With r2SCAN, we obtain for rhombohedral CaReF6 (space group #148) a density of 4.28 g/cm3, an energy relative to competing phases of -42 meV/atom and a cohesive energy per atom of 4.92 eV atom⁻¹.
Calculations on hexagonal LaIr3Ga2 (space group #191) with r2SCAN yield a density of 13.40 g/cm3, an energy relative to competing phases of -53 meV/atom, a cohesive energy per atom of 5.91 eV atom⁻¹ and an electronic density of states at the Fermi level N(E_F) of 0.56 per eV per atom.
With r²SCAN+U, we obtain for BeCo(SeO3)2 (space group C2) a mean atomic volume of 12.8 A^3/atom.
Calculations on hexagonal TiCoB (space group #189) with PBEsol yield a formation enthalpy of -0.78 eV atom⁻¹.
With r2SCAN, we obtain for LiLuRhPt (space group F-43m) a net magnetic moment μ of 0.00 μ_B/atom.
Calculations on MgTi2O2(PO4)2 (space group P21/c) with r2SCAN yield a mean atomic volume of 11.6 A^3/atom.
Calculations on orthorhombic P3O4F5 (space group #36) with r²SCAN+D4 yield a mean atomic volume of 16.2 A^3/atom.
Calculations on cubic TlPaSe3 (space group #221) with r²SCAN+rVV10 yield a bulk modulus of 61 GPa.
With r2SCAN, we obtain for Na2CuF5 (space group P4/m) a net magnetic moment μ of 0.00 μ_B/atom.
Calculations on orthorhombic CoCrO4 (space group #63) with a study of an altermagnet's splitting in HSE06 (with r²SCAN's k-mesh correction) yield an average altermagnetic splitting ⟨ΔE⟩ from HSE06 of 0.025 eV.
With r2SCAN, we obtain for rhombohedral KNaMnS6 (space group #146) a highest magnetic moment on any atom of 2.79 μB, a saturation magnetic polarisation J_s of 0.00 T and an energy of the lowest non-ferromagnetic order relative to the ferromagnetic state of -61 meV per magnetic atom.
With HSE06, we obtain for rhombohedral AcAlF6 (space group #148) a calculated E_g (direct) of 10.25 eV.
With r²SCANh, we obtain for monoclinic PtSiS (space group #4) a calculated bandgap of 1.70 eV.
With r²SCAN+rVV10, we obtain for monoclinic Cs3BaBr5 (space group #15) a mean atomic volume of 43.7 A^3/atom.
Calculations on tetragonal EuTaO4 (space group #88) with PBEsol yield a Hubbard-I promotion energy of an f electron into empty conduction states of 8.5 eV.
Calculations on Ca8Mn2Se3S7 (space group R-3m) with r²SCAN+rVV10 yield a formation enthalpy of -2.14 eV atom⁻¹.